DFT results

Within G0W0 from r2SCAN, before the exciton, zircon-type lutetium phosphate (I4₁/amd, #141) is found to have a calculated QP gap E_g (G₀W₀, no e–h interaction) of 9.23 eV.
GaP3O9 (Cc) was studied in G0W0 from r2SCAN, before the exciton, where its calculated QP gap E_g (G₀W₀, no e–h interaction) equals 8.98 eV.
Within G0W0 from r2SCAN, before the exciton, LiLa2HO3 (Immm) is found to have a calculated QP gap E_g (G₀W₀, no e–h interaction) of 3.87 eV.
Within G0W0 from r2SCAN, before the exciton, cristobalite-type boron phosphate is found to have a calculated QP gap E_g (G₀W₀, no e–h interaction) of 11.27 eV.
Within G0W0 from r2SCAN, before the exciton, triclinic BeVO₂(AsO₄) (P1, #1) is found to have a calculated QP gap E_g (G₀W₀, no e–h interaction) of 5.92 eV.
Within G0W0 from r2SCAN, before the exciton, scheelite-type sodium periodate is found to have a calculated QP gap E_g (G₀W₀, no e–h interaction) of 5.03 eV.
Within G0W0 from r2SCAN, before the exciton, orthorhombic potassium magnesium chloride is found to have a calculated QP gap E_g (G₀W₀, no e–h interaction) of 8.19 eV.
NaLuO2 (R-3m) was studied in G0W0 from r2SCAN, before the exciton, where its calculated QP gap E_g (G₀W₀, no e–h interaction) equals 6.45 eV.
hexagonal LuHBr₂ (P6₃/mmc, #194) was studied in G0W0 from r2SCAN, before the exciton, where its calculated QP gap E_g (G₀W₀, no e–h interaction) equals 5.59 eV.
Within G0W0 from r2SCAN, before the exciton, rhombohedral magnesium hexafluorostannate (R3̄, #148) is found to have a calculated QP gap E_g (G₀W₀, no e–h interaction) of 10.55 eV.
Within G0W0 from r2SCAN, before the exciton, rhombohedral KMgBr₃ (R3m, #160) is found to have a calculated QP gap E_g (G₀W₀, no e–h interaction) of 6.26 eV.
AlPO4 (I-4) was studied in G0W0 from r2SCAN, before the exciton, where its calculated QP gap E_g (G₀W₀, no e–h interaction) equals 9.77 eV.
Within G0W0 from r2SCAN, before the exciton, NaAlS2 (I4/mcm) is found to have a calculated QP gap E_g (G₀W₀, no e–h interaction) of 5.25 eV.
Within G0W0 from r2SCAN, before the exciton, SrCaTiO4 (Ama2) is found to have a calculated QP gap E_g (G₀W₀, no e–h interaction) of 6.55 eV.
RbTaCl6 (C2/c) was studied in G0W0 from r2SCAN, before the exciton, where its calculated QP gap E_g (G₀W₀, no e–h interaction) equals 5.13 eV.
Within G0W0 from r2SCAN, before the exciton, K4BeP2 (R-3m) is found to have a calculated QP gap E_g (G₀W₀, no e–h interaction) of 2.50 eV.